Calculated properties

Mg3N4PbSr in Cm, +3% uniaxial strain along [001] by DFT (r2SCAN) -> longest N bond length in the first coordination shell 2.490 angstrom, average lateral strain -0.479 %
BN2Sc in C2/m, +2% uniaxial strain along [100] by DFT (r2SCAN) -> longest N bond length in the first coordination shell 1.564 angstrom, average lateral strain -0.726 %
C5H5NTe3 in P-1, at 3 GPa by rVV10 -> longest N bond length in the first coordination shell 1.382 angstrom, ΔV/V_0 -13.32 %
Th4N2Bi2SO in C222, +1.5% biaxial strain in the (100) plane by hybrid DFT (HSE06) -> longest N bond length in the first coordination shell 2.476 angstrom, lattice strain perpendicular to the (100) planes -0.848 %
Fe2Ge2Mg2N in C2/m, +1% biaxial strain in the (010) plane by DFT (r2SCAN) -> longest N bond length in the first coordination shell 1.723 angstrom, lattice strain perpendicular to the (010) planes -1.394 %
C2H2BClF3N in P-1 by r²SCAN+D3(BJ) -> longest N bond length in the first coordination shell 1.142 angstrom
C6H8N2 in P21/c, at 6 GPa by r²SCAN+D3(BJ) -> longest N bond length in the first coordination shell 1.334 angstrom, ΔV/V_0 -20.05 %
C4H4GaI3N2 in P-1, at 2 GPa by r²SCAN+D3(BJ) -> longest N bond length in the first coordination shell 1.335 angstrom, ΔV/V_0 -12.62 %
Nb2VN3 in Cm, +2.4% uniaxial strain along [100] by DFT (r2SCAN) -> longest N bond length in the first coordination shell 2.266 angstrom, average lateral strain -0.512 %
HfN6Y5 in C2/m, at 10 GPa by DFT (r2SCAN) -> longest N bond length in the first coordination shell 2.476 angstrom, ΔV/V_0 -4.748 %
C34H28N4 in C2/m, at 1.5 GPa by r²SCAN+D3(BJ) -> longest N bond length in the first coordination shell 1.154 angstrom
AuBa2N in Cmcm, +2% biaxial strain in the (001) plane by DFT (r2SCAN) -> longest N bond length in the first coordination shell 2.815 angstrom, lattice strain perpendicular to the (001) planes -1.978 %